Simulation summary

1. a free-standing (110) film of 6 cation layers cut from rutile (P42/mnm) SnO2, 2×1 cell, bare, doped with 2 Ga for Sn and 1 O vacancy per 43 Å² cell, dopants in the outermost cation layer: r2SCAN on r2SCAN+rVV10 geometries (remark: the same calculation in r2SCAN+rVV10 missed its lab check) E_seg of Ga from mid-film, negative = favorable -0.578 eV per Ga